Task: estimate the r²SCAN result for tetragonal Ni2ScSi3 [I4/mmm].
Answer: shear modulus 84 GPa and Young's modulus 212 GPa